Calculated properties

post-reactive complex for TiHI₃ + SiH₄ → TiH₂I₂ + SiH₃I (ligand exchange, gas phase), S = 0 by r²SCAN-D4//ωB97X-D3(BJ) (remark: not checked against measurements) → ΔH_298 with respect to the isolated reactants 90.6 kJ mol⁻¹
PtAl2 in Fm-3m, fluorite-type structure, in shear on (110) along [1-10], other stresses relaxed by RPBE (remark: the same calculation in r2SCAN missed its lab check; in r2SCAN an instability sets in before the peak; the crystal gives way abruptly) → ideal shear strength τ_max (first peak of true stress vs. strain) 16.8 GPa
greenockite (CdS), vanadium-for-Cd substitution by DD-RSH-CAM (remark: this method missed its lab check) → highest stable defect charge state 1 e, lowest stable charge state q 0.00 e
α-cristobalite SiO₂(101) with 4.9 Q³ silanols/nm², Sb atom (in C8H23OSb2Si2; bonded to 2 Si and Sb) of the adsorbed product of the step O-Sb(OEt)2* + Sb(SiMe3)3 → O-Sb(OEt)(Sb(SiMe3)2)* + SiMe3(OEt) (earlier: Sb(OEt)3 binds at O-H and loses OEt as EtOH), at a coverage of 0.61/nm² by r²SCAN on r²SCAN+rVV10 geometries (remark: the product may have lower forms; less sure, as electrons probably drifted into a level that the hole pulls down) → Bader charge of Sb with the core hole (hole charge included) -0.59 e, extra electrons in the adsorbate's Bader volumes with the core hole relative to the ground state (overestimate of charge transfer) 0.12
Mo–N bond scission by H₃PO₄(aq) in the MoO₂(OH)-NHMoO₂OH cluster model of an oxidized Mo nitride surface, 3 added explicit waters, c(etchant) = 1 mol/L, via initial addition of the new group to the metal by ωB97M-V/SMD//B3LYP-D4 (remark: this method missed its lab check; rough, as its top isn't a saddle; the metal has fewer neighbors than in many solids, so may react far more easily than its film; the metal may hold too few waters; ωB97M-V's barriers on metals are below measured ones; forms with a further bridge, which can be much lower, were left out) → ΔG‡ component at 25 °C from the electronic energy in vacuum 54.6 kJ mol⁻¹, implicit solvation term in ΔG‡ (25 °C) -22.1 kJ mol⁻¹, ZPE contribution to ΔG‡ at 25 °C -6.6 kJ mol⁻¹, thermal correction to ΔH‡ at 25 °C (ZPE not included) 2.6 kJ mol⁻¹, −TΔ‡S (25 °C) -7.4 kJ mol⁻¹
elementary step cyclo[CH(SiCl)CHCHCHCH]* → cyclo[CH(Si)CHCHCHCH]* + Cl* on Si-terminated HfSi (210), axes b < c < a by harmonic transition-state theory on RPBE//rev-vdW-DF2 → log10 of the forward rate coefficient in s⁻¹ at 200 °C 10.8, log10 of the forward rate coefficient in s⁻¹ at 300 °C 11.1, log10 of the forward rate coefficient in s⁻¹ at 400 °C 11.3, log10 of the reverse reaction rate per site in s⁻¹ at unit coverages and 300 °C 11.1
reaction of the F⁻ anion with GeH₂(SiH₃)–SiH₃ (model compound for SiGe) that cleaves the Ge–Si linkage in water, 2 additional explicit water molecules, 1 M etchant, direct pathway without adduct formation by ωB97M-V/C-PCM//B3LYP-D4 (remark: this method missed its lab check; ωB97M-V's barriers for Ge and SiGe are far above those from measured etch rates) → ΔG‡ at 25 °C (maximum rise in G from the reactants or any prior minimum) 151.1 kJ mol⁻¹, log10 of the per-bond transition state theory rate in s⁻¹ at 25 °C in 1 M etchant -13.7
O vacancy with added 2 F near the interface of SiO2 on Si0.75Ge0.25(001) strained to Si, depth in a-SiO₂ = 5.6 Å, relative to interface 1 by hybrid DFT (HSE06) (remark: one site in one model; shallow levels aren't counted; its depth differs with its charge) → charge state stable throughout the band gap of Si₀.₇₅Ge₀.₂₅ 0.00 e
OSG network (SiCOH) of composition Si₃₀C₁₀O₅₅H₃₀ with a third as many CH3 groups as silicon atoms, reaction Si-O + H2S → Si-SH + H-O of one molecule with one Si-O bond, for one representative 1.62 Å Si–O bond, attacked Si coordinated by 4 O, leaving O by 2 Si, Si–O–Si angle 136° by r²SCAN on r²SCAN+rVV10 geometries (remark: barely checked against measurements; the glass is a bond-switching model; probably about 0.2 eV too low, to judge by coupled cluster on molecules; the highest of 2 saddles) → TS energy (relative to the isolated molecule and bare glass) 2.16 eV, activation energy relative to the molecule's lowest-energy state next to the bond 2.32 eV
wurtzite-structure CaO with 8 of its Ca atoms replaced by Be, 16 formula units per cell, P1, one SQS, σij = 0 by HSE06 on r²SCAN+rVV10 geometries (remark: not checked against measurements; the wurtzite cell is probably only metastable; the wurtzite cell's phonons weren't tested) → computed bandgap 5.38 eV
reaction HiPr-amd* → iPr-amd* + H* on Al/Cu-terminated θ-CuAl2(101), HiPr-amd: N,N'-diisopropylacetamidine, iPr-amd: N,N'-diisopropylacetamidinate by harmonic transition-state theory on optB88-vdW//rev-vdW-DF2 (remark: the same calculation in rev-vdW-DF2 missed its lab check on barriers) → log10 of the forward rate coefficient in s⁻¹ at 200 °C 6.9, log10 of the forward rate coefficient in s⁻¹ at 300 °C 8.0, log10 of the forward rate coefficient in s⁻¹ at 400 °C 8.7, log10 of the reverse reaction rate per site in s⁻¹ at unit coverages and 300 °C 2.5, log10 of the reactive sticking coefficient at 300 °C 0.0
aqueous oxidation of the Si-B bond of SiH2(OH)-BH3⁻ (a cluster model of boron-doped silicon) by H2O2 with F⁻, concerted oxidation pathway, 3 extra explicit waters, 1 mol L⁻¹ pre-associated etchant by B3LYP-D4/C-PCM (remark: this method missed its lab check; continuum solvation is poor at so high a charge) → G(top) − G(bottom) at 25 °C for the two points that set the ωB97M-V barrier 128.4 kJ mol⁻¹